Computed values

| Formula | Symmetry | Case | Theory | Remark | Result |
|---|---|---|---|---|---|
| tetragonal ordered ZnTe<sub>0.5</sub>Se<sub>0.5</sub> | P-4m2, No. 115 | neutral vacant zinc site (VZn), Zn-rich | r2SCAN+rVV10 | - | E<sub>f</sub> 2.74 eV |
| ZnRh<sub>2</sub>O<sub>4</sub> spinel | - | hydrogen interstitial (H<sub>i</sub>) | r2SCAN with HSE06 band edges | - | zero-phonon line for hole capture in charge state 0 1.93 eV; Franck–Condon relaxation energy on hole trapping by the 0 charge state 0.49 eV; average phonon energy for hole capture in charge state 0 48 meV; lower-bound estimate of the Huang–Rhys parameter S for hole trapping in charge state 0 10.3; classical hole capture barrier (q = 0) 1.06 eV; photoluminescence peak energy for radiative recombination of a valence-band hole with the defect in charge state 0 1.44 eV |
| triclinic InAsO<sub>4</sub>·H<sub>2</sub>O (1-10) | P-1, No. 2 | terminated by H (out of H2O) over OH (out of H2O) and O | r²SCAN | - | surface formation energy 0.55 J/m² |
| rutile GeO<sub>2</sub> | P4<sub>2</sub>/mnm, No. 136 | vacant oxygen site (VO) | r²SCAN | - | transition level (+2/0) above E<sub>v</sub> 1.64 eV |
| Ba2Ni2Si | R-3m | - | r2SCAN+rVV10 | - | μ_0M_s 0.085 T; electron spin polarisation at ε<sub>F</sub> 13 % |
| BeSSe (50.8% Se) | F-43m, No. 216 | substitutionally disordered alloy | r²SCAN | - | formation energy from the elements -1.06 eV per atom |
| tetragonal Sc<sub>2</sub>AuGa<sub>2</sub> (110) | P4/mbm, No. 127 | terminated by a half layer of Au over Sc | r²SCAN | - | mean of the two principal surface stresses (tension positive) 1.3 N/m |
| β-Li<sub>3</sub>TaO<sub>4</sub> | C2/c, No. 15 | lithium-site manganese (MnLi), site 8f at 0.18 0.38 0.36, in the growth that favours it most | r2SCAN with HSE06 band edges | - | defect formation energy ΔH<sub>D</sub>,q (q = -3, E<sub>F</sub> = E<sub>V</sub>) 18.50 eV; defect formation energy ΔH<sub>D</sub>,q (q = -4, E<sub>F</sub> = E<sub>V</sub>) 24.35 eV |
| Sr3Tl5 | Cmcm | (110) surface, ending in half a plane of Tl over Tl | r²SCAN | - | E<sub>vac</sub> − E<sub>F</sub> 3.34 eV |
| hexagonal Zr<sub>6</sub>InSn (10-11) | P-6m2, No. 187 | terminated by ZrIn over ZrSn | r²SCAN | - | E<sub>vac</sub> − E<sub>F</sub> 3.82 eV |
| orthorhombic YPtZn (100) | Pnma, No. 62 | terminated by Y over Zn | r²SCAN | - | mean of the two principal surface stresses (tension positive) 1.2 N/m |
| monoclinic ordered Hf<sub>0.5</sub>Zr<sub>0.5</sub>O<sub>2</sub> | Pc, No. 7 | tantalum–vacancy defect pair (TaHf–VHf), an ordered alloy | r²SCAN | Ta_Hf–v_Hf(-4) may not be converged; v_Hf can rearrange into a lower defect | binding energy for Ta<sub>Hf</sub><sup>0</sup> + Va<sub>Hf</sub><sup>-4</sup> → (Ta<sub>Hf</sub>–Va<sub>Hf</sub>)<sup>-4</sup> (isolated defects minus complex) 0.21 eV |